| crystal | functional | remark | result |
|---|---|---|---|
| Mg₃Cu gate electrode on a-ZrO₂ | DFT-r2SCAN | a learned potential made the glass; this method failed a lab check: effective work function on HfO₂ | effective work function 3.52 eV |
| CaRu gate electrode on a-ZrO₂ | DFT-r2SCAN | a learned potential made the glass; this method failed a lab check: effective work function on HfO₂ | effective work function 3.59 eV |
| Mo3Cu on amorphous ZrO2 | DFT-r2SCAN | a learned potential made the glass; this method failed a lab check: effective work function on HfO₂ | effective work function 4.02 eV |
| Au3Ti on amorphous SiO2 | DFT-r2SCAN | a learned potential made the glass | effective work function 4.30 eV; work function of the metal surface exposed by separating the interface 4.42 eV; work of adhesion Wad for rigid separation 0.575 J/m² |
| AgPt gate electrode on a-SiO₂ | DFT-r2SCAN | a learned potential made the glass | effective work function 4.07 eV; work function of the metal surface exposed by separating the interface 4.25 eV; work of adhesion Wad for rigid separation 0.291 J/m² |
| YZn on amorphous HfO2 | DFT-r2SCAN | a learned potential made the glass; this method failed a lab check: effective work function on HfO₂ | effective work function 3.23 eV |
| Au₃La gate electrode on a-HfSiO₄ | DFT-r2SCAN | a learned potential made the glass; this method failed a lab check: effective work function on HfO₂ | effective work function 3.90 eV |
| Sn₃Ba gate electrode on a-HfO₂ | DFT-r2SCAN | a learned potential made the glass; this method failed a lab check: effective work function on HfO₂ | effective work function 3.44 eV |